1. Au6Cu7Mg (Amm2, orthorhombic): PET-MAD-S 1.6 (machine-learned potential) (remark: doubtful: the cell and its end members may not have kept one structure) alloy formation enthalpy from the I4/mmm parent compounds Au3Mg4 and Au3Cu4 4.935 meV/atom